DFT results

## α-In2Se3-structured bilayer In2S3 with cation coordination 4-6-6-4 and site sequence AbBcA BaCcB from bottom to top, P = 1 GPa along the layer normal, ABC notation starting at the bottom, uppercase for anion sites
HSE06 on r²SCAN+rVV10 geometries results
remark: not checked against measurements; a layer's own planes slip at some shifts, so it may keep its form only by symmetry
E_VBM relative to the top-surface vacuum level, at k = Γ + 0.39(K − Γ): -5.871 eV
fraction of the VBM state localized on layer 1 from the bottom: 50 %
fraction of the VBM state localized on layer 2 from the bottom: 50 %
Γ-valley conduction band edge Ec relative to the vacuum level on the upper side: -4.048 eV
layer-resolved CBM weight (layer 1, numbered bottom to top): 53 %
layer-resolved CBM weight (layer 2, numbered bottom to top): 47 %

## bilayer of GaSe-type GaInS2 (S-Ga-In-S from the bottom) in AbbA CaaC stacking, stacking written from the bottom layer up, anion sites capitalized
DFT-LDA results
remark: not checked against measurements
energy of the valence band top measured from the vacuum level above: -6.520 eV
E_CBM w.r.t. the vacuum above the top surface: -5.052 eV

## bilayer of GaSe-type Ga2SSe (S-Ga-Ga-Se from the bottom) on PtSe2 in AbC BccB stacking, stacking listed bottom to top, anions in uppercase, layers strained to a common in-plane lattice constant
rev-vdW-DF2 with spin-orbit coupling results
remark: not checked against measurements
E_VBM relative to the top-surface vacuum level, at k = Γ + 0.17(K − Γ): -5.327 eV
fraction of the VBM state localized on layer 1 from the bottom: 88 %
fraction of the VBM state localized on layer 2 from the bottom: 12 %
CBM with respect to the top-surface vacuum level (at 0.48 of the distance from Γ to M): -4.205 eV
layer-resolved CBM weight (layer 1, numbered bottom to top): 94 %
layer-resolved CBM weight (layer 2, numbered bottom to top): 6 %

## bilayer ZnBr2 on PtSe2 (CdI2-type, parallel, AbC AbC), stacking listed bottom to top, anions in uppercase, layers strained to a common in-plane lattice constant
r²SCAN+rVV10 results
remark: not checked against measurements
E_VBM relative to the top-surface vacuum level, at k = Γ + 0.10(K − Γ): -5.787 eV
fraction of the VBM state localized on layer 1 from the bottom: 100 %
fraction of the VBM state localized on layer 2 from the bottom: 0.00 %
CBM with respect to the top-surface vacuum level (at 0.44 of the distance from Γ to M): -4.177 eV
layer-resolved CBM weight (layer 1, numbered bottom to top): 98 %
layer-resolved CBM weight (layer 2, numbered bottom to top): 2 %

## Janus monolayer SnSiSe2 of SnS type with Si–Se in the top sublayer and Sn–Se in the bottom sublayer, relaxed from a polar start
DFT (PBEsol) results
remark: not checked against measurements; another form is lower than the polar one
energy of the valence band top measured from the vacuum level above: -4.673 eV
E_CBM w.r.t. the vacuum above the top surface: -4.148 eV

## vertically stacked bilayer of ZrSSe over GaSe (ZrSSe ordered Se-Zr-S from below) in AbbA BaC stacking, stacking listed bottom to top, anions in uppercase, layers strained to a common in-plane lattice constant
r²SCAN+rVV10 results
remark: not checked against measurements
E_VBM relative to the top-surface vacuum level, at k = Γ + 0.18(K − Γ): -5.915 eV
fraction of the VBM state localized on layer 1 from the bottom: 88 %
fraction of the VBM state localized on layer 2 from the bottom: 12 %
conduction band edge at M with respect to the vacuum level above the slab: -5.128 eV
layer-resolved CBM weight (layer 1, numbered bottom to top): 0.00 %
layer-resolved CBM weight (layer 2, numbered bottom to top): 100 %

## 6-layer AbACaCAbABcBAbABcB WSe2, stacking written from the bottom layer up, anion sites capitalized
HSE06 on r²SCAN+rVV10 geometries results
remark: not checked against measurements
energy of the valence band top at the Gamma point measured from the vacuum level above: -5.258 eV
fraction of the VBM state localized on layer 1 from the bottom: 1 %
fraction of the VBM state localized on layer 2 from the bottom: 8 %
fraction of the VBM state localized on layer 3 from the bottom: 25 %
fraction of the VBM state localized on layer 4 from the bottom: 38 %
fraction of the VBM state localized on layer 5 from the bottom: 23 %

## 1L AgGaP2Se6 (CuInP2S6 prototype), relaxed from a polar start
DFT (PBEsol) results
remark: not checked against measurements; it has no polar well
energy of the valence band top measured from the vacuum level above: -5.384 eV
E_CBM w.r.t. the vacuum above the top surface: -4.367 eV

## 6-layer stack of BN in Ab Ca Ab Bc Ca Ab stacking, stacking written from the bottom layer up, anion sites capitalized
rev-vdW-DF2 results
remark: not checked against measurements
energy of the valence band top measured from the vacuum level above: -5.527 eV
E_CBM w.r.t. the vacuum above the top surface: -1.606 eV

## parallel bilayer of CdI2-type PbCl2 in AbC BcA stacking, stacking written from the bottom layer up, anion sites capitalized
DFT-LDA results
remark: not checked against measurements
energy of the valence band top measured from the vacuum level above: -7.263 eV
E_CBM w.r.t. the vacuum above the top surface: -4.483 eV

## bilayer of GaSe-type Ga2SSe (S-Ga-Ga-Se from the bottom) on ZrS2 in AbC AbbA stacking, stacking listed bottom to top, anions in uppercase, layers strained to a common in-plane lattice constant
HSE06 on r²SCAN+rVV10 geometries results
remark: not checked against measurements
E_VBM relative to the top-surface vacuum level, at k = Γ + 0.17(K − Γ): -6.330 eV
fraction of the VBM state localized on layer 1 from the bottom: 11 %
fraction of the VBM state localized on layer 2 from the bottom: 89 %
conduction band edge at M with respect to the vacuum level above the slab: -4.903 eV
layer-resolved CBM weight (layer 1, numbered bottom to top): 99 %
layer-resolved CBM weight (layer 2, numbered bottom to top): 1 %

## single-layer NbOCl2 with the NbOI2-type structure, -2% uniaxial strain along the metal-oxygen chain axis, other axis clamped, relaxed from a polar start
r2SCAN meta-GGA results
remark: not checked against measurements
energy of the valence band top measured from the vacuum level above: -6.341 eV
E_CBM w.r.t. the vacuum above the top surface: -5.317 eV

## InS/SnSe2 bilayer with InS in the GaSe structure on top, antiparallel, AbC AccA stacking, stacking listed bottom to top, anions in uppercase, layers strained to a common in-plane lattice constant
r²SCAN+rVV10 results
remark: not checked against measurements
VBM energy at 0.25 of the Γ→M path referenced to the vacuum level above: -6.393 eV
fraction of the VBM state localized on layer 1 from the bottom: 100 %
fraction of the VBM state localized on layer 2 from the bottom: 0.00 %
conduction band edge at M with respect to the vacuum level above the slab: -5.267 eV
layer-resolved CBM weight (layer 1, numbered bottom to top): 97 %
layer-resolved CBM weight (layer 2, numbered bottom to top): 3 %

## parallel bilayer of CdI2-type CaCl2 in AbC BcA stacking, stacking written from the bottom layer up, anion sites capitalized
rev-vdW-DF2 with spin-orbit coupling results
remark: not checked against measurements
E_VBM relative to the top-surface vacuum level, at k = Γ + 0.19(K − Γ): -8.160 eV
fraction of the VBM state localized on layer 1 from the bottom: 50 %
fraction of the VBM state localized on layer 2 from the bottom: 50 %
conduction band edge at M with respect to the vacuum level above the slab: -2.738 eV
layer-resolved CBM weight (layer 1, numbered bottom to top): 50 %
layer-resolved CBM weight (layer 2, numbered bottom to top): 50 %

## a bilayer of GaSe-type GaInS2 (S-In-Ga-S from the bottom) on GaSe in AbbA CaaC stacking, sites lettered from the bottom, anions in capitals, strained to a common lattice
DFT-LDA results
remark: not checked against measurements
energy of the valence band top measured from the vacuum level above: -5.545 eV
E_CBM w.r.t. the vacuum above the top surface: -4.356 eV

## a bilayer of BiTeI (Te-Bi-I from the bottom) in AbC BaC stacking, sites lettered from the bottom, anions in capitals
r²SCAN+rVV10 results
remark: not checked against measurements
E_VBM relative to the top-surface vacuum level, at k = Γ + 0.24(K − Γ): -6.145 eV
fraction of the VBM state localized on layer 1 from the bottom: 7 %
fraction of the VBM state localized on layer 2 from the bottom: 93 %
Γ-valley conduction band edge Ec relative to the vacuum level on the upper side: -4.698 eV
layer-resolved CBM weight (layer 1, numbered bottom to top): 90 %
layer-resolved CBM weight (layer 2, numbered bottom to top): 10 %

## an NbOI2-type monolayer of ZrOI2, relaxed from a polar start
HSE06 on r²SCAN+rVV10 geometries results
remark: not checked against measurements; it has no polar well
energy of the valence band top at the Gamma point measured from the vacuum level above: -6.332 eV
Γ-valley conduction band edge Ec relative to the vacuum level on the upper side: -4.425 eV

## AbC AcB-stacked antiparallel bilayer CdCl2, stacking written from the bottom layer up, anion sites capitalized
DFT-LDA results
remark: not checked against measurements
energy of the valence band top measured from the vacuum level above: -7.962 eV
E_CBM w.r.t. the vacuum above the top surface: -4.258 eV

## In2SeTe (GaSe structure) bilayer, AbbA CbbC, layers ordered Te-In-In-Se then Se-In-In-Te going up, stacking written from the bottom layer up, anion sites capitalized
rev-vdW-DF2 with spin-orbit coupling results
remark: not checked against measurements
energy of the valence band top at the Gamma point measured from the vacuum level above: -5.186 eV
fraction of the VBM state localized on layer 1 from the bottom: 50 %
fraction of the VBM state localized on layer 2 from the bottom: 50 %
Γ-valley conduction band edge Ec relative to the vacuum level on the upper side: -4.598 eV
layer-resolved CBM weight (layer 1, numbered bottom to top): 50 %
layer-resolved CBM weight (layer 2, numbered bottom to top): 50 %

## a bilayer of GaSe-type Ga2SSe (Se-Ga-Ga-S from the bottom) on GaSe in AbbA BaaB stacking, sites lettered from the bottom, anions in capitals, strained to a common lattice
DFT-LDA results
remark: not checked against measurements
energy of the valence band top measured from the vacuum level above: -5.908 eV
E_CBM w.r.t. the vacuum above the top surface: -4.224 eV

## anti-aligned MgCl2-on-ZrS2 bilayer in the AbC BaC registry, stacking listed bottom to top, anions in uppercase, layers strained to a common in-plane lattice constant
DFT-LDA results
remark: not checked against measurements
energy of the valence band top measured from the vacuum level above: -6.375 eV
E_CBM w.r.t. the vacuum above the top surface: -5.497 eV

## CdCl2 on GaSe (antiparallel heterobilayer, AbbA CbA stacking), stacking listed bottom to top, anions in uppercase, layers strained to a common in-plane lattice constant
DFT-LDA results
remark: not checked against measurements
energy of the valence band top measured from the vacuum level above: -5.881 eV
E_CBM w.r.t. the vacuum above the top surface: -4.106 eV

## a bilayer of GaSe-type Ga2SeTe (Se-Ga-Ga-Te from the bottom) on ZrSe2 in AbC BccB stacking, sites lettered from the bottom, anions in capitals, strained to a common lattice
r²SCAN+rVV10 results
remark: not checked against measurements
energy of the valence band top at the Gamma point measured from the vacuum level above: -5.115 eV
fraction of the VBM state localized on layer 1 from the bottom: 0.00 %
fraction of the VBM state localized on layer 2 from the bottom: 100 %
conduction band edge at M with respect to the vacuum level above the slab: -4.765 eV
layer-resolved CBM weight (layer 1, numbered bottom to top): 99 %
layer-resolved CBM weight (layer 2, numbered bottom to top): 1 %

## 3-layer stack of α-In2Se3-type Ga2Se3 (fourfold side up) in AcBbA BaCcB CbAaC stacking, stacking written from the bottom layer up, anion sites capitalized
rev-vdW-DF2 with spin-orbit coupling results
remark: not checked against measurements; rough, as the gap is nearly or fully closed
VBM energy at 0.29 of the Γ→M path referenced to the vacuum level above: -4.104 eV
fraction of the VBM state localized on layer 1 from the bottom: 100 %
fraction of the VBM state localized on layer 2 from the bottom: 0.00 %
fraction of the VBM state localized on layer 3 from the bottom: 0.00 %
Γ-valley conduction band edge Ec relative to the vacuum level on the upper side: -4.170 eV
layer-resolved CBM weight (layer 1, numbered bottom to top): 100 %

## a parallel bilayer of MgCl2 on PtSe2 in AbC AbC stacking, sites lettered from the bottom, anions in capitals, strained to a common lattice
optB86b-vdW results
remark: not checked against measurements
energy of the valence band top measured from the vacuum level above: -5.532 eV
E_CBM w.r.t. the vacuum above the top surface: -4.231 eV

## a bilayer of H-WSeTe (Se-W-Te from the bottom) on H-WSeTe (Te-W-Se from the bottom) in AbA BaB stacking, sites lettered from the bottom, anions in capitals
rev-vdW-DF2 with spin-orbit coupling results
remark: not checked against measurements
energy of the valence band top at the Gamma point measured from the vacuum level above: -4.319 eV
fraction of the VBM state localized on layer 1 from the bottom: 50 %
fraction of the VBM state localized on layer 2 from the bottom: 50 %
E_CBM at wave vector 0.58 × ΓK w.r.t. the vacuum above the top surface: -3.547 eV
layer-resolved CBM weight (layer 1, numbered bottom to top): 50 %
layer-resolved CBM weight (layer 2, numbered bottom to top): 50 %

## 6-layer AbACaCAbABcBAbABcB MoS2, stacking written from the bottom layer up, anion sites capitalized
optB86b-vdW results
remark: not checked against measurements
energy of the valence band top measured from the vacuum level above: -5.526 eV
E_CBM w.r.t. the vacuum above the top surface: -4.587 eV

## parallel bilayer of CdI2-type ZnBr2 in AbC BcA stacking, stacking written from the bottom layer up, anion sites capitalized
optB86b-vdW results
remark: not checked against measurements
energy of the valence band top measured from the vacuum level above: -7.070 eV
E_CBM w.r.t. the vacuum above the top surface: -3.866 eV

## an α-In2Se3-type monolayer of Al2SeTe2 (Se-Al-Te-Al-Te from the bottom), the polar form is the one with its fourfold metal below, in the reversed form with its fourfold metal above, on the polar form's lattice
DFT (PBEsol) results
remark: not checked against measurements
energy of the valence band top measured from the vacuum level above: -4.189 eV
E_CBM w.r.t. the vacuum above the top surface: -3.269 eV

## SnSSe on HfSe2 with the S plane at the interface (S-Sn-Se upward), AbC AbC stacking, stacking listed bottom to top, anions in uppercase, layers strained to a common in-plane lattice constant
rev-vdW-DF2 results
remark: not checked against measurements
energy of the valence band top measured from the vacuum level above: -5.528 eV
E_CBM w.r.t. the vacuum above the top surface: -5.316 eV

## bilayer of H-WSTe (S-W-Te from the bottom) in AbA CbC stacking, stacking written from the bottom layer up, anion sites capitalized
HSE06 on r²SCAN+rVV10 geometries results
remark: not checked against measurements
energy of the valence band top at the Gamma point measured from the vacuum level above: -3.267 eV
fraction of the VBM state localized on layer 1 from the bottom: 98 %
fraction of the VBM state localized on layer 2 from the bottom: 2 %
CBM at K vs. vacuum (top surface): -2.913 eV
layer-resolved CBM weight (layer 1, numbered bottom to top): 0.00 %
layer-resolved CBM weight (layer 2, numbered bottom to top): 100 %

## bilayer of α-In2Se3-type In2Te3 (fourfold side down) in AbBcA BaAcB stacking, stacking written from the bottom layer up, anion sites capitalized
optB86b-vdW results
remark: not checked against measurements; rough, as the gap is nearly or fully closed; a layer's own planes slip at some shifts, so it may keep its form only by symmetry
energy of the valence band top measured from the vacuum level above: -5.600 eV
E_CBM w.r.t. the vacuum above the top surface: -5.563 eV